Computed values

We ran r2SCAN+rVV10 on cubic NiSc2 (#227) and found that its magnetization M is 0.00 Bohr magnetons per atom. We ran AMSET (on r2SCAN's bands) on triclinic PbBa2O3 (#2) and found that its μ_e in the photodiode is 8.9 cm² V⁻¹ s⁻¹ and its hole mobility in the photodiode is 2.4 cm² V⁻¹ s⁻¹. We ran r2SCAN with the gap of HSE06, with independent particles on trigonal Y2CF2 (#164) and found that its film extinction coefficient at 193 nm is 0.82 and its optical constant n of the film at a wavelength of 193 nm is 2.30. We ran r²SCAN on corundum-type In2O3 (R-3c) and found that its κ_L along a at 300 K (BTE, r2SCAN) is 16.04 W/(m·K), its κ_lat,b (300 K, BTE, r2SCAN) is 16.04 W/(m·K), its κ_ph ∥ c (300 K, BTE, r2SCAN) is 16.08 W/(m·K), its κ-weighted median phonon MFP (r2SCAN, BTE, 300 K) is 113.8 nm, its Tr(κ_L)/3 of the isotopically pure material at 300 K (BTE, r2SCAN functional) is 16.06 W/(m·K) and its 4-phonon to total scattering rate ratio for heat-carrying modes (phonon BTE, r2SCAN, 300 K) is 4.0 %. As measured, In2O3 (cubic, Ia-3) has a thermal conductivity of 13.09 W/(m K) (single crystal, 298 K).